Computed values

- interstitial Co in a-SiCN:H with 39 at.% H, defect charge +1, ensemble average over cells: r2SCAN+rVV10 on r2SCAN geometries (remark: not checked against measurements; the glass is a bond-switching model) migration barrier over 10 Å from the lowest-energy site 1.63 eV
- Si(100)-(2×1), with one H on each dimer atom, etch step (*Si)2(*SiH)SiF + HF(g) + H2O(g) → (*Si)(*SiH)SiF2 + *SiH + H2O(g) (HF breaking the Si-Si back bond, with H2O as the proton's relay; biaxially strained by -2%), 1.14 nm² cell: HSE06-D3(BJ)//r2SCAN+rVV10 with a ωB97M-V cluster correction (remark: r2SCAN+rVV10 missed its lab check on barriers; a higher saddle may lie on the way; the saddle covers only a later part of the step; the saddle covers only part of the step) transition-state energy relative to the adsorbed products 1.75 eV
- coherently strained In0.5Al0.5As on In0.5Ga0.5As(001), mean line of the regular In atoms inside the In0.5Ga0.5As in a stack: PBEsol ΔSCF on HSE06 geometries (remark: one small model of the interface; the alloy is an ordered stand-in) In 3d core-level shift vs. InCl3 gas (solid BE from the In0.5Ga0.5As VBM, gas BE from the vacuum level) -9.03 eV
- oxygen monovacancy in a TiN(111)/Hf0.5Zr0.5O2 (orthorhombic)/TiN(111) trilayer containing 5.6 surplus O atoms per nm², 6.3×10¹³ defects/cm² in orthorhombic Hf0.5Zr0.5O2, on sites bonded to 1 Hf and 2 Zr, 8.8 Å from the electrode's outermost atomic layer at interface 2: DFT (r2SCAN) (remark: one site in one model) Bader charge transfer from defect to electrode, in electrons gained by the electrode 0.01, closest Hf···Zr contact across the vacant site 3.47 angstrom
- Mo(110) clean surface, reaction WF5* → WF4* + F* (further dissociation; following WF6 → WF5* + F*; the grafted W is bonded to four Mo of the surface), 1.12 nm² supercell: r2SCAN+rVV10 TS bond length of the W–F bond that is cleaved 2.47 angstrom, lower bound on the imaginary vibrational wavenumber of the transition state 107 1/cm
- gaseous SiFI2⁺, singlet, cation of: fluorodiiodosilyl radical: ωB97X-D3(BJ) harmonic normal-mode frequency no. 1 of 6 counted from the lowest 94 1/cm, harmonic normal-mode frequency no. 2 of 6 counted from the lowest 207 1/cm, harmonic normal-mode frequency no. 3 of 6 counted from the lowest 221 1/cm, harmonic normal-mode frequency no. 4 of 6 counted from the lowest 300 1/cm, harmonic normal-mode frequency no. 5 of 6 counted from the lowest 583 1/cm, harmonic normal-mode frequency no. 6 of 6 counted from the lowest 1011 1/cm
- gas-phase dissociation ZnEt(NiPr2) → Zn(NiPr2) + C2H5: PBE0-D3(BJ)//ωB97X-D3(BJ) (remark: not checked against measurements) BDE at 0 K 2.90 eV
- amorphous-phase InGaZnO4, In atom (with a share of the trapped electrons; neighbours O at 2.18, 2.32 and 2.46 Å; nearest metal Zn at 3.08 Å; 2.35 Å from the defect) at an O vacancy holding two H (charge 0; as one H on metal and a hydroxyl; the missing O was bonded to 3 In; nearest metals In at 2.0 Å, In at 2.1 Å, In at 2.3 Å, Zn at 3.0 Å and Zn at 3.2 Å): DFT (r2SCAN) (remark: not checked against measurements; a learned potential made the glass; it may ionize in a larger cell; includes a lasting rearrangement of the glass; with the core hole its sign may differ) In 1s binding energy shift in the initial-state approximation, relative to the In mean in the pristine film -0.29 eV, initial-state ΔBE(In 1s) vs. the same atom without the defect -0.55 eV
- cyclo-CH2CH2CH2CH2CHCH_ads at the Ir(111) surface: detailed balance with unit sticking on rev-vdW-DF2 (remark: this method missed its lab check on binding energies) log10 of the thermal desorption rate constant k_des in s⁻¹ at 200 °C 3.1, log10 of the thermal desorption rate constant k_des in s⁻¹ at 300 °C 5.7, log10 of the thermal desorption rate constant k_des in s⁻¹ at 400 °C 7.5
- MeSO3H adsorbed on amorphous HfO2 with 6.7 OH per nm², coverage 0.84 per nm², intact: r2SCAN+rVV10 (remark: one small patch, and a learned potential made the glass; at best metastable, as a reacted form is lower in r2SCAN+rVV10) shortest adsorbate–surface H–Hf distance 2.69 angstrom, d_min(H···O) of O-H···O hydrogen bonds, adsorbate H to acceptor 1.51 angstrom, largest O-H bond length change upon adsorption 0.078 angstrom, largest S-O bond length change upon adsorption -0.047 angstrom
- amorphous Ga-Zn-O with Ga:Zn = 1:5, Zn atom (neighbours O at 1.92, 1.95 and 1.96 Å; nearest metal Zn at 2.53 Å; 2.19 Å from the defect) with the most spin in its sphere at an O vacancy (charge +1; the missing O was bonded to 5 Zn; nearest metals Zn at 2.2 Å, Zn at 2.2 Å, Zn at 2.3 Å, Zn at 2.4 Å and Zn at 2.7 Å): DFT (r2SCAN) (remark: a learned potential made the glass; it may ionize in a larger cell; this form is never the stable one in HSE06) local s spin magnetization inside the PAW sphere 0.049 electrons, p-projected spin density integrated over the atomic PAW sphere 0.044 electrons, local d spin magnetization in the PAW sphere 0.009 electrons
- isolated Ga⁰–Pb⁰ atom pair, unrestricted formalism, lowest electronic state obtained: scalar-relativistic r2SCAN net number of unpaired electrons at 1.5 Å 1, net number of unpaired electrons at 1.6 Å 1, net number of unpaired electrons at 1.8 Å 1, net number of unpaired electrons at 2 Å 1, net number of unpaired electrons at 2.2 Å 3, net number of unpaired electrons at 2.4 Å 3
- O vacancy with added N near the interface of monoclinic HfO2(001) on amorphous SiO2, 0.2 Å from interface 1, on the monoclinic HfO2 side: hybrid DFT (HSE06) (remark: one site in one model; this method missed its lab check) isotropic N-14 hyperfine coupling constant of the atom with the largest spin density, charge state 0 32.3 MHz
- As diffusion along the Σ5 (210)[001] symmetric tilt grain boundary in fcc Cu: DFT (PBEsol) (remark: the same calculation in r2SCAN missed its lab check) relative energy of substitutional As, referenced to the most stable As state there 0.00 eV, ΔE(As_Cu–V_Cu) vs. the lowest-energy As configuration there 0.43 eV, relative energy of the As interstitial or interstitialcy, referenced to the most stable As state there 0.32 eV
- (001) facet of SnF4, reaction Sn(acac)3* + F* + Sn(acac)2(g) → Sn(acac)4* + SnF(acac)(g) at a top Sn atom (originally bonded to 6 F), 1.65 nm² supercell: r2SCAN+rVV10 (remark: not checked against measurements; a state is an ion pair, not a neutral adsorbed molecule; a state may be metastable; crowded by its periodic images) reaction energy of ligand uptake 0.04 eV
- MoO(OH)(ads) → MoO(ads) + OH(ads) on Mo3Si(110) with Si termination: rev-vdW-DF2 (remark: this method missed its lab check) activation energy (E_a) relative to the adsorbed reactant state 0.83 eV
- bcc iron in #229, Ag_Fe: RPBE (remark: this method missed its lab check) isotropic elastic dipole (positive for lattice expansion) 13.0 eV
- Hf0.5Zr0.5O2:La (Pca2₁, 6.25% cation-site substitution, 1.56% of O sites vacant for charge balance), biaxially strained (-2%) (001) film, one Hf15Zr15La2O63 special quasi-random supercell, monodomain state, direction 1 the long axis and direction 3 the polar axis, with P measured from fluorite: r2SCAN+rVV10 (remark: functionals disagree widely) e33^clamped-ion 0.62 C/m², internal-strain term of e33 -0.62 C/m²
- wurtzite Al0.67Sc0.33N doped with 12.5% Gd on the cation sites, stress-free, single Al26Sc16Gd6N48 special quasirandom structure, collective polarization reversal through the hexagonal-BN-like intermediate: DFT (PBEsol) P_s = ΔP/2 along the c axis 94.5 μC/cm2
- bare C54-TiSi2(001), surface Si atom (bonded to 3 Si and 4 Ti, and to Al of the adsorbate; 0.6 Å below the adsorbate-free surface's top heavy atom) beside intact adsorbed AlMe2(OiPr), coverage 0.64 per nm²: PBEsol ΔSCF on r2SCAN+rVV10 geometries (remark: its lab check passed, but had no case like this; the thin slab distorts; the surface is metastable, as it has a lower form; a bond of the surface opens) binding energy E_b of the silicon 2p3/2 level with respect to the Fermi energy after calibration to one experimental line 99.14 eV, Si 2p3/2 CLS relative to the substrate component -0.02 eV
- gas-phase reaction YCp2(OMe) → YCp2 + OMe: r2SCAN-D4//PBE0-D3(BJ) (remark: not checked against measurements) ΔH_diss(298 K) of the bond 457.1 kJ/mol
- Mo2C (dimolybdenum carbide) in #60, W diffusion by exchange with a vacancy, substituting for Mo, with an Mo vacancy partner, cell setting a < c < b: optB86b-vdW on r2SCAN geometries (remark: the same calculation in r2SCAN missed its lab check) Q at fixed vacancy concentration 2.66 eV
- vacuum-separated ZrO2 (110) slab containing 8 cation layers and constructed from the monoclinic structure (space group P21/c), 1 NH3(ads) per side per cell, cell area 39 Å²: one-shot HSE06 on r2SCAN+rVV10 orbitals and geometries (remark: not checked against measurements; sensitive to the arrangement of H; the k-mesh can miss a band edge) mean electron affinity χ of the two faces, referenced to the bulk conduction band minimum 0.29 eV
- gaseous CuCl(CNMe), name: chloro(methyl isocyanide)copper: ωB97M-V//ωB97X-D3(BJ) (remark: not checked against measurements) EA_ad 0.48 eV, anion vertical electron detachment energy (VEDE) 1.27 eV